DFT results

- monoclinic HgZn$_3$S$_4$ in Pm, substitutional arsenic on the sulfur site (site 5 of 8), 1 of 16 replaced: r2SCAN (remark: doubtful: the moment doesn't fit the electron count, so bands are partly filled on this k-mesh) cell spin magnetic moment 0.539 μB, highest spin moment of any atom 0.143 μB
- tetragonal La$_2$Zn$_4$SnGe$_3$ in P-4m2, neutral tin antisite on the germanium site (4-fold site), 30-atom supercell, referenced to the pure elements: AM05 (remark: doubtful: it includes the strain energy of another functional's geometry) energy of formation 0.1 eV
- tetragonal La$_2$Ag$_3$GaAl$_4$ in P-4m2: r2SCAN N(E) within ~0.4 eV of E$_F$ 0.435 states/eV per atom
- trigonal Nb$_3$CrAl$_2$C$_2$ in P3m1, substitutional zinc on the aluminum site (15-fold site), 1 of 8 replaced: r2SCAN substitution energy E$_{sub}$ 0.6 eV
- trigonal PdNiAuIn$_2$ in P3m1, neutral palladium antisite on the indium site (next to 3 Au and 6 Pd), supercell size: 30 atoms: r2SCAN average outward breathing displacement of the defect's nearest neighbours 0.028 angstrom, largest atomic shift in the host crystal 0.199 angstrom
- tetragonal TiPd$_2$Zn$_3$ in P4mm: PBEsol N(E) within ~0.4 eV of E$_F$ 0.563 states/eV per atom, spin polarisation near the Fermi level 2.33 %, highest spin moment of any atom 0.351 μB
- tetragonal Y$_5$RhAu$_4$ in P4/mmm, neutral yttrium antisite on the gold site (8-fold site), supercell size: 40 atoms: r2SCAN N(E) within ~0.4 eV of E$_F$ 0.669 states/eV per atom
- ZrS$_2$ (zirconium disulfide), (001) slab, film thickness ~13 Å: LDA calculated bandgap 0.3 eV
- (10-11) rhombohedral Fe$_3$GaAl surface in R-3m, 8.3 Å thick layer: PBEsol mean nearest-neighbour distance 2.384 angstrom, vertical distance between the film's topmost and bottommost nuclei 7.274 angstrom, minimum interatomic distance 2.299 angstrom
- TiMo8 in I4/mmm, (110) surface, 13.3 Å film: r2SCAN (remark: doubtful) N(E) within ~0.2 eV of E$_F$ 0.725 states/eV per atom
- Pb3ZnSTeSe2 in Amm2: PET-OMAD-S (machine-learned potential) incompressibility 29 GPa
- trigonal HfTaNb in P3m1: PBEsol N(E) within ~0.4 eV of E$_F$ 1.293 states/eV per atom
- CsRu2As2 in I4/mmm, (101) surface, 3.9 Å film: PBEsol+DMFT largest persistent d-electron local moment in the paramagnet 0.398 μB, largest unscreened (instantaneous) d-shell local moment 1.568 μB, QP mass enhancement 1.408
- tetragonal CaCuPtGe$_2$ in I-4m2, substitutional sodium on the calcium site, 1 of 5 replaced: r2SCAN substitution energy E$_{sub}$ 1.7 eV
- monoclinic Sc$_8$As$_4$S$_3$ in C2/m: MACE-MPA-0 (machine-learned potential) incompressibility 79 GPa
- HfNiGe in Pnma, (100) surface, 6.4 Å film: SG4 work function Φ 4.4 eV
- tetragonal CaSn$_2$Sb in P4/mmm, neutral tin-site vacancy, supercell size: 32 atoms: PBEsol N(E) within ~0.4 eV of E$_F$ 0.493 states/eV per atom
- (11-20) rhombohedral BaPd$_2$Ge surface in R-3m, 13.1 Å thick layer: optB88-vdW work function Φ 2.8 eV
- tetragonal CrMnAl$_2$ in P4mm: PBEsol incompressibility 172 GPa
- trigonal Ta$_5$W$_2$CN$_6$ in P3m1, substitutional titanium on the tungsten site (site 2 of 2), 16.7% Ti-doped: r2SCAN a 2.934 angstrom, c lattice constant 20.01 angstrom, mean distance between the dopant and its 6 nearest neighbours 2.182 angstrom, relative variation of the volume per atom -0.383 %
- Ir4InSe8 in F-43m, (001) surface, 5.3 Å film: HSE06 N(E) within ~0.2 eV of E$_F$ 0.498 states/eV per atom
- Zr4C3P in P63/mmc, neutral H interstitial, 48-atom cell: LDA N(E) within ~0.4 eV of E$_F$ 0.221 states/eV per atom
- RaAs2O6 in P-31m, (10-11) surface, 10.4 Å film: PBEsol (remark: doubtful: the cell isn't fully relaxed) calculated bandgap 2.9 eV
- tetragonal FeGe$_2$ (iron digermanide) in I4/mcm, substitutional scandium on the germanium site, 1 of 16 replaced: r²SCAN+rVV10 substitution energy E$_{sub}$ -1.5 eV